Computed values

[SevenNet-l3i5 (machine-learned potential)] Pb3Hf2SnO9 (P4/mmm): E_form = -2.16 eV per atom
[r2SCAN] La3ScO6 (Amm2) (remark: doubtful: it includes the strain energy of another functional's geometry): E_form = -3.76 eV per atom
[PBEsol] Ni4GeSi3 (R3): E_form = -0.41 eV per atom
[PET-OMat-S (machine-learned potential)] CoPt (Pm-3m): E_form = 0.07 eV per atom; vs measured: CoPt (P4/mmm): formation enthalpy -26.8 kJ/mol (ordered)
[MACE-MPA-0 (machine-learned potential)] CdZnS2 (P3m1): E_form = -0.70 eV per atom
[SevenNet-0 (machine-learned potential)] PbAl2HfO6 (R32): E_form = -2.58 eV per atom
[PBE+U] Gd2Mn3Ru (Ama2): E_form = -0.01 eV per atom
[PBEsol] spinel Sn3N4 (Fd-3m): E_form = 0.04 eV per atom
[PBEsol] Sc3In2Al3N8 (C2/m), C2/m order with 33% unlike pairs: E_form = -1.13 eV per atom
[PET-OMat-S (machine-learned potential)] MgCd2SeTe2 (P3m1): E_form = -0.68 eV per atom
[PET-MAD-S 1.6 (machine-learned potential)] C9Si7 (Pm): E_form = 0.45 eV per atom
[PET-OMAD-S (machine-learned potential)] Ti4V3N7 (C2/m): E_form = -1.63 eV per atom
[PBE] YGaAlN3 (Cm) (remark: doubtful: it includes the strain energy of another functional's geometry): E_form = -1.10 eV per atom
[AM05] Mn3InC (Pm-3m), spins ferromagnetic: E_form = -0.03 eV per atom
[LDA] Ta3SbO10 (Pm) (remark: doubtful: it includes the strain energy of another functional's geometry): E_form = -2.74 eV per atom
[PBE+D3] In2NP (P-6m2): E_form = 0.58 eV per atom
[MACE-MPA-0 (machine-learned potential)] HfZr2TiO8 (P-4m2): E_form = -3.39 eV per atom
[r2SCAN+D3(BJ)] PbGa4Te7 (P-3m1) (remark: doubtful: it includes the strain energy of another functional's geometry): E_form = -0.22 eV per atom
[PET-MAD-S 1.6+D3(BJ) (machine-learned potential)] AlB7N8 (Pmm2): E_form = -1.24 eV per atom
[r2SCAN] Ga3AlSe6 (Cm) (remark: doubtful: it includes the strain energy of another functional's geometry): E_form = -0.66 eV per atom
[vdW-DF2] PbSnHfNbO6 (F-43m) (remark: doubtful: it includes the strain energy of another functional's geometry): E_form = -2.47 eV per atom
[PBEsol] Li4SiCS6 (C2): E_form = -0.71 eV per atom
[MACE-MPA-0 (machine-learned potential)] Au2Cu2InAg (I4mm): E_form = -0.02 eV per atom
[MACE-MPA-0 (machine-learned potential)] SnO (Fm-3m) (remark: doubtful: it includes the strain energy of another functional's geometry): E_form = -0.92 eV per atom; vs measured: SnO (P4/nmm): formation enthalpy -69.1 kcal/mol (298 K)
[PBE] BaCaH4 (Pmn21): E_form = -0.47 eV per atom
[optB88-vdW] PbSn4Te5 (I4/mmm): E_form = -0.34 eV per atom
[r2SCAN] MnCoPtNi (Pmmm) (remark: doubtful: it includes the strain energy of another functional's geometry): E_form = -0.30 eV per atom
[PBE+U] Lu2NiVO6 (P21/c): E_form = -3.07 eV per atom
[PET-MAD-S 1.6 (machine-learned potential)] YGe2SbTe5 (P3m1) (remark: doubtful: it includes the strain energy of another functional's geometry): E_form = -0.51 eV per atom
[PBE] Au3Cu3Sn2 (P-6m2): E_form = 0.00 eV per atom
[PET-MAD-S 1.6 (machine-learned potential)] CuGaTe2 (P4/mmm): E_form = -0.08 eV per atom; vs measured: CuGaTe2 (I-42d): formation enthalpy -168.2 kJ/mol
[PBEsol] CsNa2CuTe2 (P4mm): E_form = -0.39 eV per atom